DFT results

Ca2Ni [C2/m] by r2SCAN+rVV10 => bare Drude plasma energy 2.97 eV, minimum Drude plasma frequency over polarization directions 2.67 eV, lowest plasmon energy ħω_pl 9.53 eV, −Re(ε)/Im(ε) at a wavelength of 633 nm 0.44, solar absorptance at zero transmittance 39 %, luminous transmittance T_lum for a 10 nm thin film 35 %